DFT results

compound	case	method	remark	result
an As vacancy with added H near the interface of Al2O3 on cation-terminated In0.5Ga0.5As(001)	7.9 Å into the In0.5Ga0.5As from interface 1, the upper cation-terminated (001) face of In0.5Ga0.5As against Al2O3	HSE06	one site in one model	net magnetic moment (spin only) in charge state +2 0.00 Bohr magnetons; shortest bond distance from the H atom, to a neighbouring In, charge state +2 2.007 angstrom; IAO partial charge on H (charge state +2) -0.17 e
V_Si near the Al<sub>2</sub>O<sub>3</sub>/Si(001) interface	4.6 Å into the Si from interface 2, the lower (001) face of Si against Al2O3, at a site bonded to 4 Si	HSE06	one site in one model	net magnetic moment (spin only) in charge state +2 0.00 Bohr magnetons; closest Si–Si distance across the vacancy at charge +2 2.82 angstrom
O vacancy near the interface of HfO2/SiO2 on Si(001) (model 2)	0.3 Å into the amorphous HfO2 from interface 3, the second interface of SiO2 with HfO2, at a site bonded to 3 Hf	HSE06	one site in one model; the defect moves or rebonds away from this site	net magnetic moment (spin only) in charge state +2 0.00 Bohr magnetons; closest Hf–Hf distance across the vacancy at charge +2 3.24 angstrom
H interstitial close to the Ge(001)/GeO<sub>2</sub> interface	0.3 Å into the amorphous GeO2 from interface 2, bonded to 1 O at charge +1, bonded to 1 O at charge -1	HSE06	one site in one model; the H stays a proton, with its electrons on the stack's own atoms	net magnetic moment (spin only) in charge state -1 0.00 Bohr magnetons; shortest bond distance from the H atom, to a neighbouring O, charge state -1 0.980 angstrom; IAO partial charge on H (charge state -1) 0.37 e
Co on Pd's site in free-standing monolayer PdS2 (pentagonal)	-	HSE06	such sites, shapes and spins missed their lab check	total magnetic moment (spin only) in charge state +1 2 Bohr magnetons; d<sub>min</sub>(Co–S) in charge state +1 2.26 angstrom; Bader charge of the Co atom in charge state +1 0.95 e; total magnetic moment (spin only) in charge state 0 1 Bohr magnetons; d<sub>min</sub>(Co–S) in charge state 0 2.24 angstrom; Bader charge of the Co atom in charge state 0 0.78 e
Si on Hf's site near the interface of monoclinic HfO2(001) on amorphous SiO2	3.9 Å into the monoclinic HfO2 from interface 1, at a site bonded to 7 O	HSE06	one site in one model	net magnetic moment (spin only) in charge state -1 1 Bohr magnetons; shortest bond distance from the Si atom, to a neighbouring O, charge state -1 1.658 angstrom; IAO partial charge on Si (charge state -1) 1.29 e; peak single-atom spin from Hirshfeld population analysis, on Si, in the -1 charge state 0.57 Bohr magnetons
interstitial H near the interface of Hf<sub>0.5</sub>Zr<sub>0.5</sub>O<sub>2</sub>/SiO<sub>2</sub> on Si(001)	3.1 Å into the amorphous Hf0.5Zr0.5O2 from interface 2, the first interface of SiO2 with Hf0.5Zr0.5O2, bonded to 1 O at charge +1, bonded to 2 Hf + 1 Zr at charge -1	HSE06	one site in one model; the H stays a proton, with its electrons on the stack's own atoms	net magnetic moment (spin only) in charge state 0 1 Bohr magnetons; shortest bond distance from the H atom, to a neighbouring O, charge state 0 0.972 angstrom; IAO partial charge on H (charge state 0) 0.37 e; peak single-atom spin from Hirshfeld population analysis, on Zr, in the 0 charge state 0.42 Bohr magnetons
a Ge vacancy with added H near the interface of pseudomorphic Si0.5Ge0.5 on Si(001)	3.5 Å into the Si0.5Ge0.5 from interface 1	HSE06	one site in one model	net magnetic moment (spin only) in charge state +1 0.00 Bohr magnetons; shortest bond distance from the H atom, to a neighbouring Si, charge state +1 1.489 angstrom; IAO partial charge on H (charge state +1) -0.09 e
O_i near the SiO<sub>2</sub>/4H-SiC(11-20) interface	3.5 Å into the amorphous SiO2 from interface 1, bonded to 1 O + 1 Si at charge +1, bonded to 2 Si at charge -2	HSE06	one site in one model	net magnetic moment (spin only) in charge state +1 1 Bohr magnetons; minimum bond length at the O atom (O–O bond), charge state +1 1.328 angstrom; IAO partial charge on O (charge state +1) -0.36 e; peak single-atom spin from Hirshfeld population analysis, on O, in the +1 charge state 0.70 Bohr magnetons
N interstitial near the amorphous Al<sub>2</sub>O<sub>3</sub>/amorphous InGaZn<sub>4</sub>O<sub>7</sub> interface	1.7 Å into the amorphous InGaZn4O7 from interface 1, bonded to 1 Al + 2 O at charge +3, bonded to 1 O + 3 Zn at charge -1	HSE06	one site in one model	net magnetic moment (spin only) in charge state 0 1 Bohr magnetons; shortest bond distance from the N atom, to a neighbouring O, charge state 0 1.349 angstrom; IAO partial charge on N (charge state 0) -0.69 e; peak single-atom spin from Hirshfeld population analysis, on N, in the 0 charge state 0.66 Bohr magnetons
oxygen vacancy near the interface between HfO<sub>2</sub> and In-terminated InP(001)	0.3 Å into the amorphous HfO2 from interface 1, the upper cation-terminated (001) face of InP against HfO2, at a site bonded to 1 Hf + 2 In	HSE06	one site in one model	net magnetic moment (spin only) in charge state +1 1 Bohr magnetons; smallest Hf-In spacing across the vacancy for defect charge +1 3.02 angstrom; peak single-atom spin from Hirshfeld population analysis, on In, in the +1 charge state 0.36 Bohr magnetons
interstitial O near the interface of orthorhombic Hf0.5Zr0.5O2(100) on amorphous SiO2	0.5 Å into the amorphous SiO2 from interface 2, bonded to 1 O + 1 Zr at charge 0, bonded to 1 Hf + 1 Si + 1 Zr at charge -2	HSE06	one site in one model	net magnetic moment (spin only) in charge state -2 0.00 Bohr magnetons; shortest bond distance from the O atom, to a neighbouring Si, charge state -2 1.706 angstrom; IAO partial charge on O (charge state -2) -0.84 e
normal Si–Si bond plus one extra Cl atom near the interface of SiO<sub>2</sub> with Si<sub>0.75</sub>Ge<sub>0.25</sub>(001) pseudomorphically strained to Si	1.6 Å into the Si0.75Ge0.25 from interface 1	HSE06	one site in one model; the passivant doesn't stay bonded at the defect; its depth differs with its charge	net magnetic moment (spin only) in charge state -1 0.00 Bohr magnetons; shortest bond distance from the Cl atom, to a neighbouring Si, charge state -1 2.275 angstrom; IAO partial charge on Cl (charge state -1) -0.37 e
V_Si near the Si<sub>3</sub>N<sub>4</sub>/Si(111) interface	4.6 Å into the Si from interface 1, at a site bonded to 4 Si	HSE06	one site in one model	net magnetic moment (spin only) in charge state +1 1 Bohr magnetons; closest Si–Si distance across the vacancy at charge +1 2.85 angstrom; peak single-atom spin from Hirshfeld population analysis, on Si, in the +1 charge state 0.43 Bohr magnetons
Al on Si's site near the interface of SiO2 on the polar faces of Al0.25Ga0.75N	3.8 Å into the amorphous SiO2 from interface 2, the N face, (000-1), of Al0.25Ga0.75N against SiO2, at a site bonded to 4 O	HSE06	one site in one model	net magnetic moment (spin only) in charge state -1 0.00 Bohr magnetons; shortest bond distance from the Al atom, to a neighbouring O, charge state -1 1.726 angstrom; IAO partial charge on Al (charge state -1) 1.39 e
interstitial H near the interface of amorphous Al2O3 on amorphous Si3N4	4.0 Å into the amorphous Si3N4 from interface 2, bonded to 1 N at charge +1, bonded to 1 N at charge -1	HSE06	one site in one model; the H stays a proton, with its electrons on the stack's own atoms	net magnetic moment (spin only) in charge state -1 0.00 Bohr magnetons; shortest bond distance from the H atom, to a neighbouring N, charge state -1 1.015 angstrom; IAO partial charge on H (charge state -1) 0.32 e
Si dangling bond (backed by three N) with P in place of the Si near the interface of SiO2 on Si3N4 (model 2)	2.3 Å into the amorphous Si3N4 from interface 1	HSE06	one site in one model; the defect moves or rebonds away from this site; its depth differs with its charge	net magnetic moment (spin only) in charge state -2 0.00 Bohr magnetons; shortest bond distance from the P atom, to a neighbouring H, charge state -2 1.405 angstrom; IAO partial charge on P (charge state -2) 0.71 e
gallium dangling bond back-bonded to three N atoms with an O atom added, near the interface of Si<sub>3</sub>N<sub>4</sub> on the polar faces of GaN	0.6 Å into the GaN from interface 1, the Ga face, (0001), of GaN against Si3N4	HSE06	one site in one model; the passivant also bonds to other atoms; the defect moves or rebonds away from this site	net magnetic moment (spin only) in charge state 0 1 Bohr magnetons; shortest bond distance from the O atom, to a neighbouring Si, charge state 0 1.610 angstrom; IAO partial charge on O (charge state 0) -0.88 e; peak single-atom spin from Hirshfeld population analysis, on N, in the 0 charge state 0.39 Bohr magnetons
near-interfacial O_i defect in the a-HfO<sub>2</sub>/single-layer WS<sub>2</sub> heterostructure	0.1 Å into the monolayer WS2 from interface 1, bonded to 1 S at charge 0, bonded to 1 H + 1 Hf at charge -2	HSE06+D3(BJ)	one site in one model	net magnetic moment (spin only) in charge state -1 1 Bohr magnetons; shortest bond distance from the O atom, to a neighbouring S, charge state -1 1.557 angstrom; IAO partial charge on O (charge state -1) -0.89 e; peak single-atom spin from Hirshfeld population analysis, on W, in the -1 charge state 0.14 Bohr magnetons
P incorporated in place of trivalent Ge (bonded to three Ge) near the interface of the HfO<sub>2</sub>/Ge(001) stack	0.6 Å into the Ge from interface 2, the lower (001) face of Ge against HfO2	HSE06	one site in one model	net magnetic moment (spin only) in charge state 0 0.00 Bohr magnetons; shortest bond distance from the P atom, to a neighbouring Ge, charge state 0 2.361 angstrom; IAO partial charge on P (charge state 0) -0.17 e
H_i near the HfO<sub>2</sub>/InAs(001) interface with In termination	4.7 Å into the amorphous HfO2 from interface 2, the lower cation-terminated (001) face of InAs against HfO2, bonded to 1 O at charge +1, bonded to 2 Hf at charge -1	HSE06	one site in one model	net magnetic moment (spin only) in charge state 0 1 Bohr magnetons; shortest bond distance from the H atom, to a neighbouring Hf, charge state 0 2.163 angstrom; IAO partial charge on H (charge state 0) 0.04 e; peak single-atom spin from Hirshfeld population analysis, on H, in the 0 charge state 0.31 Bohr magnetons
Cu-on-In substitutional defect near the amorphous HfO<sub>2</sub>/amorphous In<sub>3</sub>GaZn<sub>2</sub>O<sub>8</sub> heterointerface	0.6 Å into the amorphous In3GaZn2O8 from interface 2, at a site bonded to 6 O	HSE06	one site in one model	net magnetic moment (spin only) in charge state -1 1 Bohr magnetons; shortest bond distance from the Cu atom, to a neighbouring O, charge state -1 1.970 angstrom; IAO partial charge on Cu (charge state -1) 1.33 e; peak single-atom spin from Hirshfeld population analysis, on Cu, in the -1 charge state 0.75 Bohr magnetons
one B atom on free-standing monolayer 1H-MoS<sub>2</sub> with O in place of one S of the upper face	where it lands from above	rev-vdW-DF2 on r2SCAN+rVV10 geometries	bonds of the sheet break open	net spin magnetisation 1 Bohr magnetons
V_O complex with 2 N replacing 2 neighboring O, near the a-SiO<sub>2</sub>/a-InGaZnO<sub>4</sub> interface	0.3 Å into the amorphous SiO2 from interface 1	HSE06	one site in one model; involves a charge at which two N have bonded as N2 or its anion	net magnetic moment (spin only) in charge state +2 0.00 Bohr magnetons